## O on Se's site beside O on Se's site across the layer in free-standing monolayer 2H-MoSe2
dielectric-dependent range-separated hybrid r2SCAN results
remark: a charge is only barely stable
thermodynamically stable charge state with the Fermi level at mid-gap: 0.00 e
most positive thermodynamically stable charge: 0.00 e
lowest accessible stable charge state q: -1 e

## CHC(O)CHCO* dissociation to CC(O)CHCO* + H* at the (100) surface of rhodium
RPBE//rev-vdW-DF2 results
remark: not checked against measurements
reaction energy E$_{rxn}$, non-interacting separate adsorbates: -0.12 eV

## a layer of atomic O on the Si-terminated MnP-type RhSi(011) surface, axes b < a < c, 10.1 O atoms/nm²
r2SCAN+rVV10 on rescaled rev-vdW-DF2 geometries results
remark: the same calculation in rev-vdW-DF2 missed its lab check on pure metals; the layer reconstructs the surface, and other reconstructions may be lower; metastable, as a structure with a displaced host atom lies over 1 eV lower
E$_{ads}$ per O atom vs. gas-phase H$_{2}$O − H$_{2}$, negative when exothermic: -0.32 eV

## F migration toward the Si/Ti-terminated (210) face of TiSi from just beneath it, axes b < c < a, the most weakly bound atom of an adsorbed layer of 5.1 F atoms/nm² (5 per cell), with the others left on the surface, from its most stable site 2.15 to 4.3 Å deep to that up to 2.15 Å deep
r2SCAN+rVV10 + harmonic transition-state theory on rescaled rev-vdW-DF2 geometries and vibrations results
remark: not checked against measurements
log10 k (k in s⁻¹) at 200 °C: 2.6
log10 k (k in s⁻¹) at 300 °C: 4.4
log10 k (k in s⁻¹) at 400 °C: 5.7

## β-Ga$_{2}$O$_{3}$, point defect Ag$_{Ga}$, charge 0, spin 1, on the Ga site with 6 O at a mean 2.00 Å, about Cs symmetry, nucleus: Ga with 6 O at 1.93 to 2.09 Å, 3.13 Å from the atom with the most spin, mean of 2 alike
DD-PBE0 on HSE06 geometries results
C$_{Q}$(⁶⁹Ga): 12.5 MHz
integrated spin magnetization in the atom's Voronoi volume: -0.003 electrons

## loss of CO from adsorbed Ni(CO)$_{4}$, giving Ni(CO)$_{3}$* and CO*, on Si-terminated NiSi$_{2}$(111) already carrying 5.2 CO per nm², simulation cell of 1.15 nm² in the surface plane
harmonic transition-state theory on RPBE//rev-vdW-DF2 results
remark: the surface itself rearranges; any barrier to entering the layer is left out; may be too fast, as any rise to the separated fragments isn't counted
log10 of the reactive uptake coefficient at 300 °C, excluding site blocking by the layer: -19.7

## hydroxylated w-ZnO(0001) with a bridging OH coverage of 5.6 nm⁻², surface O atom (bonded to H and Zn, and to Sn of the adsorbate; donating an H bond to O; 0.6 Å above the adsorbate-free surface's top heavy atom) beside the adsorbed product of the step O-H* + SnBr4 → O-SnBr3* + HBr, adsorbate coverage of 0.92 per nm²
PBEsol ΔSCF on r2SCAN+rVV10 geometries results
remark: its lab check passed, but had no case like this; the slab has an unscreened polarization field; the slab's own field lowers the top's lines by roughly 0.2 eV against the substrate's; the product may have lower forms
O 1s core ionization energy (relative to the vacuum level of the surface with no adsorbate, calibrated using one experimental peak): 534.60 eV
O 1s binding energy shift relative to the substrate peak: 1.08 eV

## AlSb (110) surface, otherwise clean, reaction H* + H* → H2(g) (recombinative desorption) at two top atoms that face each other across a trough (Al-H and Sb-H), 1.61 nm² slab cell
r2SCAN+rVV10 results
d(H–H) at the TS (bond formed): 1.31 Å
d(Al–H) at the TS (bond cleaved): 1.74 Å
d(Sb–H) at the TS (bond cleaved): 1.89 Å
minimum possible magnitude of the imaginary frequency at the saddle point: 1032 cm⁻¹

## monoclinic ZrO$_{2}$ in P2$_{1}$/c, monoclinic, point defect In$_{Zr}$, charge +1, spin 1, about C1 symmetry, nucleus: In with 6 O at 2.08 to 2.34 Å, part of the defect, 2.21 Å from the atom with the most spin
HSE06 results
remark: a lower, rearranged state exists
C$_{Q}$(¹¹⁵In): 131 MHz
η$_{Q}$: 0.87
integrated spin magnetization in the atom's Voronoi volume: -0.003 electrons
N$_{s}$↑ − N$_{s}$↓ in the atom's PAW sphere: -0.008 electrons
integrated p spin density inside the atomic PAW sphere: -0.008 electrons
d-orbital spin population in the atom's PAW sphere: 0.006 electrons

## Mo_2/Si(100)-p(2×2), clean, asymmetric dimers, most stable cluster geometry obtained, surface reaction not included
r2SCAN+rVV10 results
remark: this method missed its lab check; may include a change of the surface itself; the intact adatom is only metastable; rests on an intact structure that is metastable against reacting with the surface
binding energy per atom relative to isolated adatoms (positive = bound): 0.46 eV
energy cost of splitting off one atom as an isolated adatom: 0.92 eV

## Fe on Ga's site near the interface of amorphous Al2O3 on amorphous InGa3Zn2O8, 0.4 Å into the amorphous InGa3Zn2O8 from interface 1, at a site bonded to 4 O
HSE06 results
remark: one site in one model; shallow levels aren't counted; includes a wider rearrangement of the stack
thermodynamically stable charge state with E$_{F}$ at the valence band maximum of amorphous InGa$_{3}$Zn$_{2}$O$_{8}$: 3 e
stable charge q with the Fermi energy at the amorphous InGa$_{3}$Zn$_{2}$O$_{8}$ conduction-band edge: 0.00 e

## O vacancy in the near-interface region of SiO$_{2}$ on polar-face 4H-SiC, 4H-SiC(000-1)/a-SiO$_{2}$, C face, interface 2, 1.7 Å into a-SiO$_{2}$, site coordinated by 2 Si
TASK results
remark: one site in one model; involves a charge that breaks a bond of the interface's own; the same calculation in HSE06 missed its lab check
E(0/-1) − E$_{V}$ in terms of the 4H-SiC valence band edge: 1.85 eV

## tetragonal C1 N1 Ti2 in I4$_{1}$/amd, tetragonal, tantalum diffusion via vacancies, ordered alloy, substitutional on the Ti site, paired with a Ti vacancy
RPBE on r2SCAN geometries results
remark: the same calculation in r2SCAN missed its lab check
extrinsic diffusion activation energy (fixed vacancy concentration): 4.41 eV

## amorphous In-Ga-O with In:Ga = 1:5, Ga atom (bonded to 4 O at 1.83 to 1.95 Å), quenched, defect-free, sample ID 7
r2SCAN with semicore states results
remark: such values missed their lab check; a learned potential made the glass
nuclear quadrupole coupling constant C_Q of ⁷¹Ga: 27.8 MHz

## α-cristobalite SiO$_{2}$(101) with 4.9 single Si-OH groups per nm², reaction O-Ni(iPr-amd)* + H2 → O-NiH* + HiPr-amd (co-reactant's ligand exchange; following O-H* + Ni(iPr-amd)2 → O-Ni(iPr-amd)* + HiPr-amd; the grafted Ni is bonded to one O and one OH of the surface; iPr-amd = N,N'-diisopropylacetamidinato), 1.63 nm² slab cell
HSE06-D3(BJ)//r2SCAN+rVV10 results
remark: not checked against measurements; the reference surface isn't in its lowest form; the reference surface relaxed to a lower form
reaction energy after desorption of the gaseous product, relative to the separated reactants: 1.14 eV
energy of the adsorbed products relative to the separated reactants, before desorption: -0.46 eV
desorption energy of the gaseous product: 1.60 eV

## the reaction Mo(N(CH3)2)4(g) + 2 SiH3CH3(g) → MoSi2(s) + 4 CH3NCH2(g) + 5 H2(g) + 2 CH3(g)
rev-vdW-DF2 results
remark: this method missed its lab check, putting depositions too far uphill
reaction energy from total electronic energies: 5.84 eV
reaction Gibbs energy at 200 °C with all gaseous species at partial pressures of 1 bar: -0.29 eV
reaction Gibbs energy at 300 °C with all gaseous species at partial pressures of 1 bar: -1.37 eV
reaction Gibbs energy at 400 °C with all gaseous species at partial pressures of 1 bar: -2.45 eV

## (110)-oriented rutile TiO$_{2}$ whose fluorinated surface holds 5.2 terminal and 5.2 bridging F ligands per square nanometre, etch step *TiF + HF(g) → *TiF-F + H (on 1 O) (HF splitting its H-F bond), lateral cell area of 1.15 nm²
r2SCAN+rVV10 results
remark: sensitive to the slab's thickness; the surface is metastable, as it has a lower form
Ti-F separation at the saddle point (bond formed in the reaction): 2.01 Å
r(F-H) at the TS, bond broken: 1.12 Å
lower bound on the imaginary frequency of the first-order saddle point: 432 cm⁻¹

## iridium interstitial in amorphous Nb$_{2}$O$_{5}$, +3 charge state, average over supercells
r²SCAN results
remark: not checked against measurements; a learned potential made the glass; a lower path may be missing; a saddle is unconfirmed; the glass settles at the lowest site, which raises the barrier
ΔE‡ for 10 Å migration from the lowest-energy site: 2.99 eV

## amorphous-phase HfAl$_{2}$O$_{5}$, reaction Hf-O + NH3 → Hf-NH2 + H-O of one molecule with one Hf-O bond, one typical site with d(Hf–O) = 2.12 Å, CN(attacked Hf) = 6 O, CN(leaving O) = 2 Al + 1 Hf, angles at O = 117° and 132° to this bond
r2SCAN on r2SCAN+rVV10 geometries results
remark: barely checked against measurements; a learned potential made the glass; other bonds change too; probably about 0.2 eV too low, to judge by coupled cluster on molecules; the search is unsure in glasses with a metal; includes the molecule's move from another atom, where it may react more easily; the attacked bond doesn't fully break
activation barrier ΔE‡ referenced to the molecule's most stable precursor state at the bond: 2.07 eV

## added helium atom in amorphous Ta$_{2}$N, saddle point that sets the percolation threshold energy in one cell, nearby Ta at 1.82, 2.05 and 2.19 Å
r²SCAN results
remark: a learned potential made the glass
He Bader charge: -0.13 e
rough estimate of the partial volume of helium: 6.2 Å³
maximum host-atom displacement d$_{max}$ (found for tantalum): 0.38 Å

## F penetration into Ti$_{5}$Si$_{3}$(0001) (Si/Ti termination), 4.2 F/nm² adlayer (2/cell), weakest-bound atom, subsurface ≤ 2.15 Å deep → 2.15–4.3 Å deep, most stable site of each range, rest on the surface
r2SCAN+rVV10 + harmonic transition-state theory on rescaled rev-vdW-DF2 geometries and vibrations results
remark: not checked against measurements; the slab may have a lower magnetic state; run without spin, though it may be magnetic
log10 k (k in s⁻¹) at 200 °C: -6.6
log10 k (k in s⁻¹) at 300 °C: -3.2
log10 k (k in s⁻¹) at 400 °C: -0.9

## diffusion of the pair of substitutional Cl and a vacancy on Al sites along the Σ5 (310)[001] symmetric tilt grain boundary in CsCl-type NiAl
r²SCAN results
remark: not checked against measurements; a lower path may exist
ΔE$_{m}$ ([001]): 1.46 eV

## 4H-SiC, Mg$_{Si}$–C$_{i}$ center, 4H polytype, charge +1, spin 1/2, on the quasi-cubic site of Si, about Cs symmetry, nucleus: Si with 4 C at 1.87 to 1.88 Å, 2.52 Å from the atom with the most spin, mean of 2 alike
DD-PBE0 on HSE06 geometries results
remark: the isotropic part lacks core polarization
Fermi-contact hyperfine coupling a for silicon-29: -43.4 MHz
silicon-29 dipolar hyperfine coupling constant (A∥ − A$_{iso}$)/2: -1.88 MHz

## the reaction Si2H6* + Cl* → SiH3SiH2* + HCl* on Si-terminated Mo3Si(110) precovered with 8.9 Cl per nm², 1.35 nm² cell
RPBE//rev-vdW-DF2 results
remark: the layer rearranges into a higher form than its reference, and a lower one may exist; the barrier may be too high, as the path starts above the reactants' lowest state; the surface itself rearranges
reverse activation energy relative to the separately adsorbed products: 1.89 eV

## amorphous HfO2 with 6.7 OH per nm², then modified (added HCl: 3.3 per nm²), recoil ejection of HfCl(OH2) from the surface, kick along the outward normal to the group fragment of 1 Hf, 1 Cl, 1 O and 2 H as a whole, which has 5 Hf-O bonds to the surface and whose Hf lies 2.37 Å below the highest atom, 1.19 nm² cell at 0 K, one trajectory after a recoil of 11.6 eV, the departing fragment being the kicked atoms with any ligands that hung on them, less any that have broken away
r2SCAN molecular dynamics results
remark: may be off, as the trajectory didn't conserve energy well; a learned potential made the glass
inward force on the departing fragment at 17.8 fs: 6.12 eV/Å
inward force on the departing fragment at 37.3 fs: 6.74 eV/Å
inward force on the departing fragment at 61.3 fs: 3.80 eV/Å
inward force on the departing fragment at 94.3 fs: 3.34 eV/Å
inward force on the departing fragment at 140.8 fs: 0.68 eV/Å
inward force on the departing fragment at 206.8 fs: -0.70 eV/Å

## GaN with SiO$_{2}$ films on its polar faces, N atom (bonded to 3 Ga at 1.93 to 1.98 Å and 1 Ge at 1.99 Å; bonded to the added Ge; 1.4 Å into the GaN from the interface at the Ga face (0001) of GaN) at a Ga dangling bond (backed by three N) with Ge in place of the Ga (charge 0; 0.4 Å into the GaN from the interface at the Ga face (0001) of GaN) in a stack
HSE06 ΔSCF results
remark: atoms' shifts narrowly missed their lab check; one small model of the interface
change in the same atom's N 1s binding energy on introducing the defect: -0.06 eV

## Al$_{2}$SiO$_{5}$/GaN(0001) interface, N atom (bonded to 3 Ga at 1.94 to 1.95 Å and 1 Ge at 2.02 Å; bonded to the added Ge; 1.6 Å into the GaN from the interface at the Ga face (0001) of GaN) at a Ga dangling bond (backed by three N) with Ge in place of the Ga (charge 0; 0.6 Å into the GaN from the interface at the Ga face (0001) of GaN) in a stack
HSE06 ΔSCF results
remark: atoms' shifts narrowly missed their lab check; one small model of the interface
change in the same atom's N 1s binding energy on introducing the defect: -0.06 eV

## the gas-phase protolysis Pt(CH3)3Cp + CH3OH → Pt(CH3O)(CH3)3 + CpH
transition-state theory with Eckart tunneling on ωB97M-V//ωB97X-D3(BJ) results
remark: this method missed its lab check on rates
log10 of the bimolecular rate constant in cm³/(molecule·s) at 100 °C (high-pressure limit): -29.6
log10 of the bimolecular rate constant in cm³/(molecule·s) at 200 °C (high-pressure limit): -26.0
log10 of the bimolecular rate constant in cm³/(molecule·s) at 300 °C (high-pressure limit): -24.0
log10 of the bimolecular rate constant in cm³/(molecule·s) at 400 °C (high-pressure limit): -22.6

## amorphous Ga-Zn-O with Ga:Zn = 5:1, O atom (bonded to 3 Ga and 1 Zn at 1.85 to 2.04 Å), quenched, defect-free, sample ID 4
LAK on r2SCAN geometries results
remark: such values missed their lab check; a learned potential made the glass; the sign means little, as η is near 1
¹⁷O C_Q: -2.87 MHz

## isolated In atom adsorbed on the bare Ta termination of θ-TaN(0001)
rev-vdW-DF2 results
shortest distance to an Ta atom at the transition state of the lowest-barrier hop: 2.97 Å
Δz from the clean surface's topmost atom, at the saddle point of the hop with the lowest activation energy: 2.55 Å
Bader charge at the transition state of the lowest-barrier hop: 0.12 e
adatom local spin magnetic moment, magnitude, by Hirshfeld analysis at the saddle of the minimum-barrier hop: 0.00 μ_B

## C-type (bixbyite) In$_{2}$O$_{3}$(111) without adsorbates, C atom (bonded to 3 H and Si; C-Si 1.85 Å) of intact adsorbed SiMe2(NMe2)2, adsorbate coverage of 0.56 per nm²
r2SCAN ΔSCF on r2SCAN+rVV10 geometries results
remark: its lab check passed, but had no case like this
C 1s core ionization energy (relative to the vacuum level of the surface with no adsorbate, calibrated using one experimental peak): 289.63 eV

## unsupported (001) nanosheet comprising 6 cationic layers of m-Hf$_{0.5}$Zr$_{0.5}$O$_{2}$ (P21/c), layered Hf/Zr ordering, 2 adsorbed HF per face, 27 Å² surface cell
LDA on r2SCAN+rVV10 geometries results
remark: not checked against measurements; sensitive to the arrangement of H
magnitude of the vacuum-level offset between the two faces: 0.45 eV